{"formula": "Ga1 Pd1 Sc1", "sg": "P-6m2, hexagonal", "xc": "DFT-LDA", "formation energy from the elements [eV per atom]": -0.86}
{"formula": "F3 Li3 O3 W1", "sg": "R3, rhombohedral", "xc": "GGA-PBEsol", "elastic Debye temperature θD [K]": 401.2}
{"formula": "Ti2HfMo2", "sg": "R-3m", "case": "on the lattice of Ti2TaMo2", "xc": "r²SCAN", "mean density of states in a window of roughly ±0.2 eV centred on EF [states/eV per atom]": 1.101, "direction-averaged Drude plasma frequency [eV]": 4.111, "ωp (basal plane) [eV]": 3.571, "ωp ∥ c [eV]": 5.020, "bulk resistivity × MFP, directional mean [10⁻¹⁶ Ω m²]": 9.622, "basal-plane ρλ [10⁻¹⁶ Ω m²]": 11.39}
{"formula": "Li2 S2 Se2 Si1 Zn1", "sg": "C2, monoclinic", "xc": "HSE", "calculated energy band gap [eV]": 3.30}